Calculated properties

1. PrCr2Si2C [P4/mmm, tetragonal]: r2SCAN intermediate-to-maximum principal plasma frequency ratio 1, solar absorptance of a flat surface 48 %, light transmittance τ_v of a layer of thickness 200 nm under daylight illumination 0.00 %, quasi-static Q_LSPR (−ε_1/ε_2) at 555 nm 0.00, power reflection coefficient at 555 nm 48 %, variation of reflectance R with polarisation at 555 nm 1 points
2. Ca2Pt2In [C2/c, monoclinic]: r2SCAN magnetic moment 0.00 μB/atom
3. ScIn3S6 [I41/amd], temperature: 900, bands: hse06, carriers: holes, doping: 19: r²SCAN's bands fitted to HSE06's (with spin-orbit coupling) E_g used (HSE06+SOC) 1.80 eV
4. Ti4CuO2(10-14) slab [R-3m, rhombohedral]: r2SCAN E_vac − E_F 3.56 eV
5. Sc3Cu(121) slab [Pnma, orthorhombic]: r2SCAN E_vac − E_F 3.39 eV
6. NaSb3O4Cl2 [Amm2, orthorhombic]: phonons at Γ and the response to a field (r²SCAN+rVV10) static dielectric constant ε_s (AMSET input) 25.9, ħω_po 41 meV
7. Hf3GaN [Cmcm, orthorhombic]: r²SCAN, from the optical spectrum Drude plasma frequency 4.10 eV
8. Sc5O7 [C2/m, monoclinic]: r2SCAN product λ⟨ω²⟩ of EPC constant and mean square phonon frequency in r2SCAN, with any SOC correction 654 meV², logarithmic average phonon frequency ω_log in r2SCAN, including any spin-orbit correction 39.8 meV, B_c(0 K) 0 mT
9. Sc3Si2 [P4/mbm, tetragonal]: r²SCAN+rVV10 shear elastic modulus 69 GPa, elastic modulus 167 GPa
10. CuCd2BS4(110) slab [I-4, tetragonal]: r2SCAN (remark: may be polar) surface energy 0.51 J m-2
11. Zr2Se [P6_3/mmc, hexagonal]: r²SCAN, with independent particles k_film(365 nm) 2.01, optical constant n of the film at a wavelength of 365 nm 3.00
12. Al5Sb3Te3 [Pmm2, orthorhombic]: r²SCAN+rVV10, harmonic DFT (r2SCAN) frequency of the lowest-lying period-doubling lattice mode (imaginary taken as negative) 17 1/cm, largest vibrational wavenumber at the Brillouin-zone centre (r2SCAN, LO shift omitted) 362 1/cm, r2SCAN wavenumber of the lowest Γ-point optical phonon (negative when imaginary) 37 1/cm, mean vibrational frequency from the r²SCAN functional 187 1/cm, E_ZPE (r2SCAN) 34.7 meV/atom, ratio of the frequencies just above and just below the lowest phonon gap in r2SCAN (1 for a gapless spectrum) 1.57
13. BaZr4S8 [R-3m, rhombohedral]: r²SCAN, from the optical spectrum Drude plasma frequency 2.62 eV
14. CaCu2O4 [I41/a], temperature: 300, mass of: Ca, mass: 200.6: Boltzmann equation in r²SCAN+U, with Ca's mass set to 200.6 average lattice thermal conductivity at 300 K (BTE, r2SCAN+U) with the atomic mass of one element changed 10.70 W/(m K), κ_L along the highest-κ_L direction with one element's mass modified (BTE, r²SCAN+U, 300 K) 11.97 W/(m K), minimum over directions of the lattice thermal conductivity κ_l at 300 K from r2SCAN+U Boltzmann transport with mass substitution on one element 10.06 W/(m K), lattice thermal conductivity anisotropy ratio κ_max/κ_min at 300 K (BTE, r2SCAN+U, one element's mass changed) 1.19, isotopically pure κ_lat at 300 K (orientational average, phonon BTE, r²SCAN+U, mass substitution on one element) 10.90 W/(m K), mean phonon Γ/ω at 300 K (r2SCAN+U BTE, atomic mass of one species altered) 1.15 %
15. Sr2Cu2ZnO2S2(107) slab [I4/mmm, tetragonal]: r2SCAN surface energy 0.80 J m-2
16. Y3Te2Se2(101) slab [C2/m, monoclinic]: r²SCAN+rVV10 surface energy 0.64 J m-2
17. La3SbO(211) slab [Pm-3m, cubic]: r²SCAN+rVV10 E_vac − E_F 2.98 eV
18. Ti2AlSi3 [Amm2, orthorhombic]: r2SCAN 300 K resistivity of 8-nm-wide square nanowires from r2SCAN, corrected for spin-orbit interaction where applicable 29.7 micro-ohm cm, Drude relaxation time at 300 K (r2SCAN, with any spin-orbit correction) 20.9 fs, electrical resistivity due to phonon scattering at 77 K in the Ziman approximation, using r2SCAN with any correction for spin-orbit interaction 1.43 micro-ohm cm, r2SCAN plasma energy including any spin-orbit correction 3.35 eV, phonon-limited TCR at 300 K (r2SCAN, including any SOC correction) 0.425 % per K, resistivity anisotropy ρ_max/ρ_min (r2SCAN, with any spin-orbit correction) 2.73
19. Y2BeO4 [Pnma]: r²SCAN+rVV10, without spin-orbit coupling, over all directions effective mass of electrons 0.54 m0
20. MgAg2In [Fm-3m, cubic]: r2SCAN Fermi velocity (RMS average) 14.79 10⁵ m/s, a-axis plasma energy ħω_p 7.84 eV, ω_p,b 7.84 eV, plasma frequency for light polarized along c 7.84 eV
21. YMg2Pd5(100) slab [I4/mmm, tetragonal]: r2SCAN surface energy 1.41 J m-2
22. LiCaAs [Pnma, orthorhombic], temperature: 300, mass of: Li, mass: 24.0: Boltzmann equation in the hybrid HSE06, with Li's mass set to 24 relative coherence contribution to the lattice thermal conductivity at 300 K (BTE, HSE06, mass of one element modified) 7.00 %, 4ph share of the total scattering rate of heat-carrying phonons at 300 K (HSE06 phonon BTE, mass substitution on one element) 10.0 %, MFP above which phonons carry half of the heat at 300 K (HSE06 Boltzmann transport, mass of one element altered) 11.8 nm, a-axis phonon thermal conductivity κ_ph at T = 300 K from HSE06 Boltzmann transport with one element's mass artificially changed 3.40 W/(m K), lattice thermal conductivity along the b axis at 300 K from the Boltzmann transport equation in HSE06 with the atomic mass of one element changed 4.47 W/(m K), HSE06 phonon thermal conductivity in the c direction at 300 K from the Boltzmann transport equation with the mass of one atomic species changed 3.20 W/(m K)
23. LaZn5(21-32) slab [P6/mmm, hexagonal]: r2SCAN E_vac − E_F 3.69 eV
24. Ni7InAs2 [I4/mmm, tetragonal]: r²SCAN+rVV10 mean atomic volume 12.8 A^3/atom